{"compound": "monoclinic hafnium dioxide", "space_group": "#14", "system": "point defect As_Hf, total spin moment of 1 μB in the -2 charge state and 0 μB in the -3 charge state", "method": "HISS", "remark": "one charge is never the lowest (negative U); the same atoms are lower as another defect", "configuration coordinate displacement ΔQ for the -2/-3 transition [amu^½ Å]": 3.74, "max. atomic displacement, -2/-3 [Å]": 0.24}
{"compound": "β-trisilicon tetranitride", "space_group": "#176", "system": "point defect Agᵢ, total spin moment of 0 μB in the -1 charge state and 1 μB in the -2 charge state", "method": "HISS", "remark": "one charge is never the lowest (negative U)", "configuration coordinate displacement ΔQ for the -1/-2 transition [amu^½ Å]": 5.06, "max. atomic displacement, -1/-2 [Å]": 0.61}
{"compound": "quartz (silicon dioxide)", "space_group": "#154", "system": "point defect Au_Si, total spin moment of 1 μB in the 0 charge state and 0 μB in the -1 charge state", "method": "HISS", "configuration coordinate displacement ΔQ for the 0/-1 transition [amu^½ Å]": 3.23, "max. atomic displacement, 0/-1 [Å]": 0.31}
{"compound": "4H-carborundum", "system": "point defect Oᵢ, total magnetic moment 1 μB for q = +1 and 0 μB for q = 0, metastable configuration at q = 0", "method": "HSE06", "configuration coordinate displacement ΔQ for the +1/0 transition [amu^½ Å]": 3.71, "max. atomic displacement, +1/0 [Å]": 0.46}
{"compound": "α-aluminium oxide", "system": "point defect Auᵢ, total magnetic moment 0 μB for q = +3 and 1 μB for q = +2, metastable configuration at q = +2", "method": "HISS", "remark": "the same atoms are lower as another defect", "configuration coordinate displacement ΔQ for the +3/+2 transition [amu^½ Å]": 4.48, "max. atomic displacement, +3/+2 [Å]": 0.63}
{"compound": "elemental silicon", "system": "point defect Tl_Si, total spin moment of 1 μB in the 0 charge state and 0 μB in the -1 charge state", "method": "HSE06", "configuration coordinate displacement ΔQ for the 0/-1 transition [amu^½ Å]": 1.67, "max. atomic displacement, 0/-1 [Å]": 0.09}
{"compound": "gallium(III) nitride", "system": "Hᵢ–v_Ga, total spin moment of 2 μB in the 0 charge state and 1 μB in the -1 charge state", "method": "HISS", "remark": "the spin is unsure", "configuration coordinate displacement ΔQ for the 0/-1 transition [amu^½ Å]": 1.89, "max. atomic displacement, 0/-1 [Å]": 0.14}